With DFT-PBEsol, we obtain for Au$_2$GeS$_3$ (space group #9) a ρ$_{calc}$ of 7.255 g/cm^3, a length of lattice vector a of 6.702 Å, a unit cell dimension b of 11.95 Å, a cell length c of 6.673 Å and an interaxial angle β in the conventional cell of 105.5 °.
With DFT-PBEsol, we obtain for AlCu3 (space group Pmm2) (on the lattice of NiCu3) a density of states N(E) averaged over approximately E$_F$ ± 0.2 eV of 0.293 states/eV per atom, a Drude plasma energy ħω_p averaged over directions of 7.587 eV and a ρ × λ (directional average) of 8.278 10⁻¹⁶ Ω m².
Calculations on a two-dimensional crystal of PtHfS$_2$Se$_2$ (strained +1.6% along both in-plane axes) with DFT (r2SCAN) (remark: doubtful) yield an IP of 6.17 eV.
With DFT (LDA), we obtain for Se$_2$SiO$_6$ (space group #14) a ΔE$_f$ of -1.74 eV per atom.